{"compound": "indium zinc oxide (amorphous, 5 In per 1 Zn)", "system": "O atom (bonded to 4 In; 3.02 Å from the defect) at an O vacancy (charge 0; the missing O was bonded to 2 In and 1 Zn; nearest metals In at 1.2 Å, In at 2.1 Å, Zn at 2.2 Å, Zn at 3.1 Å and In at 3.4 Å)", "method": "HSE06 on r2SCAN geometries", "remark": "such values missed their lab check; a learned potential made the glass", "quadrupole coupling C_Q of ¹⁷O [MHz]": 1.90}
{"compound": "amorphous Ga-Zn oxide (Ga:Zn = 1:2)", "system": "O atom (bonded to 4 Zn; 3.02 Å from the defect) at an O vacancy with one H 3.9 Å away (charge -1; as H on metal; the missing O was bonded to 4 Zn; the metals nearest to the vacant site are Zn at 1.6 Å, Zn at 1.8 Å, Zn at 1.9 Å, Zn at 2.1 Å and Zn at 2.9 Å)", "method": "HSE06 on r2SCAN geometries", "remark": "such values missed their lab check; a learned potential made the glass; it may ionize in a larger cell; metals trap two of the electrons, and in HSE06 such forms are almost never as stable as charge +1; the sign means little, as η is near 1", "quadrupole coupling C_Q of ¹⁷O [MHz]": -2.48}